Simulation summary

[GGA-PBE] NbMo3N4 (space group P-6m2), (0001) biaxial strain, ε = -0.5%: calculated VBM–CBM gap = 0.00 eV
[GGA-PBEsol] TaVO5 (space group Cmcm), under 6 GPa pressure: calculated VBM–CBM gap = 1.23 eV